First-principles data

compound, space group, theory, result
BaMoCoP2, "I-4m2, no. 119", r2SCAN, net magnetic moment μ 0.0 μB/atom
TlIn5S6, "P2_1/m, no. 11", r2SCAN+rVV10, sulfur 3p occupation number per atom 4.6; mean energy of the filled sulfur 3p states measured from the valence band edge -2.85 eV